r²SCAN gives Fe substituting for Al in ScAlN2 in Pmc21 (1 in 8) (remark: doubtful: it includes the strain energy of another functional's geometry) a substitution energy of 3.03 eV. PBEsol gives a (10-10) film of MgAl2B6 (about 14 Å thick ({11-20} on the underlying hexagonal axes), with Sn for the outermost Al) a density of states within about 0.2 eV of the Fermi level of 0.168 states/eV per atom.